Computed values

Crystal; Symmetry; System; Functional; Remark; Result; experiment
orthorhombic AuAgCo₂Fe₄; Pmmm; superlattice with 1/1 periodicity; DFT-LDA; -; "average DOS within approximately ±0.4 eV of the Fermi level 0.933 states/eV per atom; spin polarisation in the vicinity of the Fermi level -49.31 %; largest on-site spin moment 2.570 Bohr magnetons"; -
monoclinic Pd₂SiGe; P2₁/c; superlattice with 2/2 periodicity; GGA-PBEsol; -; average DOS within approximately ±0.4 eV of the Fermi level 0.306 states/eV per atom; -
monoclinic In₃Mg₃Si₂; Pm; -; r2SCAN+D3(BJ); -; average DOS within approximately ±0.4 eV of the Fermi level 0.333 states/eV per atom; -
orthorhombic CdLaLiAs₂; Pmmm; -; r²SCAN; -; average DOS within approximately ±0.4 eV of the Fermi level 0.300 states/eV per atom; -
hexagonal Zr₂TiHfN₄; P6̄m2; superlattice with 1/1 periodicity; GGA-PBEsol; -; average DOS within approximately ±0.4 eV of the Fermi level 0.289 states/eV per atom; -
tetragonal Al₂CuNi; P4/mmm; -; r²SCAN; -; average DOS within approximately ±0.4 eV of the Fermi level 0.229 states/eV per atom; -
monoclinic PbSnPd₄Ge₂; Pm; superlattice with 1/1 periodicity; DFT-LDA; -; average DOS within approximately ±0.4 eV of the Fermi level 0.280 states/eV per atom; -
trigonal NbZrHfN₃; P3m1; -; GGA-PBE; -; average DOS within approximately ±0.4 eV of the Fermi level 0.363 states/eV per atom; -
ZrTiTa2W2; Pmna; 2 + 2 superlattice; GGA-PBEsol; doubtful; average DOS within approximately ±0.4 eV of the Fermi level 0.751 states/eV per atom; -
CrS2; I-42d; -; GGA-PBE; doubtful: the average over energy may be far from the value at the Fermi level itself, and can even change the other way; "average DOS within approximately ±0.4 eV of the Fermi level 0.450 states/eV per atom; spin polarisation in the vicinity of the Fermi level 75.86 %"; -
MnP-type palladium monogermanide; Pnma; -; LAK; -; average DOS within approximately ±0.4 eV of the Fermi level 0.252 states/eV per atom; -
monoclinic ZrHfSeSTe₂; Pm; superlattice with 1/1 periodicity; r²SCAN; -; average DOS within approximately ±0.4 eV of the Fermi level 0.175 states/eV per atom; -
hexagonal titanium aluminide (TiAl); P6̄m2; superlattice with 3/3 periodicity; GGA-PBEsol; -; "average DOS within approximately ±0.4 eV of the Fermi level 0.901 states/eV per atom; Drude plasma energy ħω_p averaged over directions 4.345 eV; Drude ħω_p (ab-plane component) 4.673 eV; c-axis Drude plasma frequency 3.599 eV; direction-averaged resistivity scaling figure of merit (ρ0λ) 9.791 10⁻¹⁶ Ω m²; ρ0λ within the basal plane 8.843 10⁻¹⁶ Ω m²"; -
Mn2CuCoSn2; P-6m2; -; GGA-PBEsol; -; "average DOS within approximately ±0.4 eV of the Fermi level 0.741 states/eV per atom; spin polarisation in the vicinity of the Fermi level -35.75 %; largest on-site spin moment 3.146 Bohr magnetons"; -
trigonal Sn₂Cu₂CeLa; P3̄m1; superlattice with 1/1 periodicity; r²SCAN; doubtful: the average over energy may be far from the value at the Fermi level itself, and can even change the other way; "average DOS within approximately ±0.4 eV of the Fermi level 0.819 states/eV per atom; spin polarisation in the vicinity of the Fermi level 58.24 %"; -
orthorhombic Ti₂ZrHfGe₄; Pmm2; superlattice with 1/1 periodicity; rev-vdW-DF2; -; average DOS within approximately ±0.4 eV of the Fermi level 0.525 states/eV per atom; -
monoclinic ZrHfCN; C2/m; superlattice with 1/1 periodicity; r²SCAN; -; average DOS within approximately ±0.4 eV of the Fermi level 0.232 states/eV per atom; -
orthorhombic Ga₂InAlSb₄; P222; superlattice with 1/1 periodicity; AM05; -; average DOS within approximately ±0.4 eV of the Fermi level 0.413 states/eV per atom; -
tetragonal Al₄Ba; I4/mmm; -; AM05; -; average DOS within approximately ±0.4 eV of the Fermi level 0.290 states/eV per atom; -
rhombohedral RuFeBi₂O₆; R3; superlattice with 1/1 periodicity; WC; doubtful: the average over energy may be far from the value at the Fermi level itself, and can even change the other way; average DOS within approximately ±0.4 eV of the Fermi level 0.653 states/eV per atom; -
tetragonal NiCoFe₂; P4/mmm; -; GGA-PBE; -; "average DOS within approximately ±0.4 eV of the Fermi level 1.063 states/eV per atom; spin polarisation in the vicinity of the Fermi level -46.95 %; largest on-site spin moment 2.601 Bohr magnetons"; -
tetragonal La₂SbO₂; I4/mmm; -; MS2; doubtful; average DOS within approximately ±0.4 eV of the Fermi level 0.175 states/eV per atom; -
A15 triniobium aluminide; Pm3̄n; -; GGA-PBEsol; -; average DOS within approximately ±0.4 eV of the Fermi level 1.282 states/eV per atom; -
Ni2SnBi; P-3m1; 4 + 4 superlattice; r²SCAN; -; average DOS within approximately ±0.4 eV of the Fermi level 0.527 states/eV per atom; -
TaNbSi2C4; P3m1; 1 + 1 superlattice; GGA-PBE; -; average DOS within approximately ±0.4 eV of the Fermi level 0.365 states/eV per atom; -
Co2Ni2SiGe3; P1; 2 + 2 superlattice; vdW-DF-cx; -; average DOS within approximately ±0.4 eV of the Fermi level 0.396 states/eV per atom; -
monoclinic PbSnP₂; P2/c; superlattice with 2/2 periodicity; GGA-PBE; -; average DOS within approximately ±0.4 eV of the Fermi level 0.161 states/eV per atom; -
Pd2Fe2CoPtNi2; Pmmm; 2 + 2 superlattice; revPBE; -; "average DOS within approximately ±0.4 eV of the Fermi level 0.849 states/eV per atom; spin polarisation in the vicinity of the Fermi level -57.10 %; largest on-site spin moment 3.197 Bohr magnetons"; -
copper (Cu); -; -; AM05; -; "average DOS within approximately ±0.4 eV of the Fermi level 0.309 states/eV per atom; Drude plasma energy ħω_p averaged over directions 8.845 eV; direction-averaged resistivity scaling figure of merit (ρ0λ) 6.782 10⁻¹⁶ Ω m²"; plasma energy = 8.7 eV (Drude fit with constant interband permittivity)
monoclinic PdNiPt₂Ge₄; Pm; superlattice with 1/1 periodicity; GGA-PBE; -; average DOS within approximately ±0.4 eV of the Fermi level 0.311 states/eV per atom; -
trigonal Hf₂S₂TeSe; P3m1; superlattice with 1/1 periodicity; GGA-PBEsol; -; average DOS within approximately ±0.4 eV of the Fermi level 0.179 states/eV per atom; -
trigonal NiMnSeTe; P3m1; -; DFT-LDA; -; "average DOS within approximately ±0.4 eV of the Fermi level 0.587 states/eV per atom; spin polarisation in the vicinity of the Fermi level 7.74 %; largest on-site spin moment 3.761 Bohr magnetons"; -